First-principles data

a vacuum-separated ZrO$_2$ (001) slab containing 6 cation planes and constructed from the non-centrosymmetric orthorhombic structure (space group Pca2_1) (polar axis along c, 1×2 supercell (53 Å²) with 2 OH⁻ adsorbed on the positive surface and 2 H⁺ on the negative surface, 1 Zn substituting for Zr and 1 oxygen vacancy, dopants in the outermost cation layer of the negative polar surface) was studied in r2SCAN+rVV10 (remark: not checked against measurements), where its ΔE$_{sol}$ for host + wurtzite ZnO → doped host + monoclinic ZrO$_2$ equals -0.052 eV per Zn.